Simulation summary

Nb2TiAs (space group I-4, No. 82) was studied in r²SCAN, where its elastic constant (C16) equals 2.8 GPa.

RhOF (space group P2_1, No. 4) was studied in r²SCAN, where its electrons per atom (filled shells, Rh 4d) equals 7.2, its band centre from the valence band top (filled shells, Rh 4d) equals -2.88 eV, its electrons per atom (filled shells, O 2p) equals 4.8, its band centre from the valence band top (filled shells, O 2p) equals -4.88 eV, its electrons per atom (filled shells, F 2p) equals 5.6 and its band centre from the valence band top (filled shells, F 2p) equals -6.26 eV.